compound; space group; case; method; remark; overall reaction energy per atom removed [eV]
α-AlF3(01-12) with one added AlF3 unit; -; reaction Al* + 3 F* + en(g) → AlF3(en)(g) (en = ethylenediamine) at the added Al atom (originally bonded to 5 F), 1.92 nm² cell; rev-vdW-DF2//r2SCAN+rVV10; not checked against measurements; 0.90
rutile-structured SnO₂(110) after surface fluorination to 9.3 F/nm²; -; reaction Sn* + 4 F* + 2 C2H6(g) → Sn vacancy + SnF2(C2H5)2(g) + 2 HF(g) at a top Sn atom (originally bonded to 5 O and 1 F), 1.29 nm² cell; ωB97M-V//r2SCAN+rVV10; "r2SCAN+rVV10 missed its lab check on which materials etch; sensitive to the slab's thickness"; 6.91
(1̄11) surface of β-ZrF₄; -; reaction Zr* + 4 F* + 4 CH3OH(g) → Zr vacancy + Zr(OCH3)4(g) + 4 HF(g) at a top Zr atom (originally bonded to 6 F), 1.80 nm² cell; HSE06-D3(BJ)//r2SCAN+rVV10; r2SCAN+rVV10 missed its lab check on which materials etch; 4.15
GaF₃ in its bulk form; R-3c; etch reaction GaF3(s) + 2 Htfac(g) → GaF(tfac)2(g) + 2 HF(g) (tfac = trifluoroacetylacetonate); ωB97M-V//r2SCAN+rVV10; only r2SCAN+rVV10 has a lab check's verdict; 1.61